Simulation summary

Q: What does DFT (r2SCAN) give for the 119Sn Mössbauer effect in Ga4Sn (C2/m)?
A: The isomer shift against CaSnO3 or SnO2 (Sn) is 3.05 mm/s, the quadrupole splitting (Sn) is -0.44 mm/s, the field gradient Vzz (Sn) is 5.33 ×10²¹ V/m² and the field gradient's asymmetry (Sn) is 0.14.

Task: estimate the DFT (r2SCAN) result for the 119Sn Mössbauer effect in MgPtSn2 (Cmcm).
Answer: isomer shift against CaSnO3 or SnO2 (Sn) 2.06 mm/s, quadrupole splitting (Sn) -0.53 mm/s, field gradient Vzz (Sn) 6.39 ×10²¹ V/m² and field gradient's asymmetry (Sn) 0.12

Q: What does r2SCAN+rVV10 give for the 119Sn Mössbauer spectrum of Sr3SnBi3 (Pnma)?
A: The isomer shift against CaSnO3 or SnO2 (Sn) is 2.45 mm/s, the quadrupole splitting (Sn) is 0.69 mm/s, the field gradient Vzz (Sn) is -8.26 ×10²¹ V/m² and the field gradient's asymmetry (Sn) is 0.15.

Task: estimate the DFT (r2SCAN) result for the 119Sn Mössbauer effect in Zr2Ni9Sn (P4/mmm).
Answer: isomer shift against CaSnO3 or SnO2 (Sn) 1.37 mm/s, quadrupole splitting (Sn) -0.07 mm/s, field gradient Vzz (Sn) 0.82 ×10²¹ V/m² and field gradient's asymmetry (Sn) 0.00

Task: estimate the r2SCAN+rVV10 result for the 119Sn Mössbauer spectrum of Sr4InSnN2 (Amm2).
Answer: isomer shift against CaSnO3 or SnO2 (Sn) 2.24 mm/s, quadrupole splitting (Sn) -1.44 mm/s, field gradient Vzz (Sn) 17.2 ×10²¹ V/m² and field gradient's asymmetry (Sn) 0.17

Task: estimate the DFT (r2SCAN) result for the 119Sn Mössbauer effect in Pd14AlSn (P4/mmm).
Answer: isomer shift against CaSnO3 or SnO2 (Sn) 1.42 mm/s, quadrupole splitting (Sn) 0.22 mm/s, field gradient Vzz (Sn) -2.69 ×10²¹ V/m² and field gradient's asymmetry (Sn) 0.00

Q: What does DFT (r2SCAN) give for the 119Sn Mössbauer effect in LaIn6Sn (Cmmm)?
A: The isomer shift against CaSnO3 or SnO2 (Sn) is 2.38 mm/s, the quadrupole splitting (Sn) is 1.22 mm/s, the field gradient Vzz (Sn) is -14.7 ×10²¹ V/m² and the field gradient's asymmetry (Sn) is 0.06.

Q: What does DFT (r2SCAN) give for the 119Sn Mössbauer effect in LiMnSnS4 (Imma)?
A: The isomer shift against CaSnO3 or SnO2 (Sn) is 1.09 mm/s, the quadrupole splitting (Sn) is -0.61 mm/s, the field gradient Vzz (Sn) is 7.29 ×10²¹ V/m² and the field gradient's asymmetry (Sn) is 0.26.

Q: What does DFT (r2SCAN) give for the 119Sn Mössbauer effect in RhPtZn3Sn2 (P6_3/mmc)?
A: The isomer shift against CaSnO3 or SnO2 (Sn) is 1.75 mm/s, the quadrupole splitting (Sn) is 0.58 mm/s, the field gradient Vzz (Sn) is -7.05 ×10²¹ V/m² and the field gradient's asymmetry (Sn) is 0.00.

Q: What does DFT (r2SCAN) give for the 119Sn Mössbauer effect in CaCuAgSn2 (I-4m2)?
A: The isomer shift against CaSnO3 or SnO2 (Sn) is 1.85 mm/s, the quadrupole splitting (Sn) is -0.53 mm/s, the field gradient Vzz (Sn) is 6.40 ×10²¹ V/m² and the field gradient's asymmetry (Sn) is 0.19.

Task: estimate the DFT (r2SCAN) result for the 119Sn Mössbauer effect in IrCuSn4 (I4/mcm).
Answer: isomer shift against CaSnO3 or SnO2 (Sn) 2.08 mm/s, quadrupole splitting (Sn) 0.37 mm/s, field gradient Vzz (Sn) -3.93 ×10²¹ V/m² and field gradient's asymmetry (Sn) 0.96

Task: estimate the DFT (r2SCAN) result for the 119Sn Mössbauer spectrum of Ce2Ni2Sn (Immm).
Answer: isomer shift against CaSnO3 or SnO2 (Sn) 1.66 mm/s, quadrupole splitting (Sn) 0.40 mm/s, field gradient Vzz (Sn) -4.54 ×10²¹ V/m² and field gradient's asymmetry (Sn) 0.65

Q: What does DFT (r2SCAN) give for the 119Sn Mössbauer effect in La6In5Sn (Immm)?
A: The isomer shift against CaSnO3 or SnO2 (Sn) is 2.05 mm/s, the quadrupole splitting (Sn) is -0.27 mm/s, the field gradient Vzz (Sn) is 3.09 ×10²¹ V/m² and the field gradient's asymmetry (Sn) is 0.54.

Task: estimate the DFT (r2SCAN) result for the 119Sn Mössbauer effect in Ta3V8Sn (P3m1).
Answer: isomer shift against CaSnO3 or SnO2 (Sn) 1.21 mm/s, quadrupole splitting (Sn) -0.07 mm/s, field gradient Vzz (Sn) 0.79 ×10²¹ V/m² and field gradient's asymmetry (Sn) 0.00

Task: estimate the r2SCAN+rVV10 result for the 119Sn Mössbauer effect in ordered LiSn0.5Ge0.5Se2 (Cm).
Answer: isomer shift against CaSnO3 or SnO2 (Sn) 3.63 mm/s, quadrupole splitting (Sn) 0.79 mm/s, field gradient Vzz (Sn) -9.27 ×10²¹ V/m² and field gradient's asymmetry (Sn) 0.36

Q: What does r2SCAN+rVV10 give for the 119Sn Mössbauer effect in Sn2GeTe3 (Immm)?
A: The isomer shift against CaSnO3 or SnO2 (Sn) is 3.44 mm/s, the quadrupole splitting (Sn) is 0.09 mm/s, the field gradient Vzz (Sn) is -1.03 ×10²¹ V/m² and the field gradient's asymmetry (Sn) is 0.03.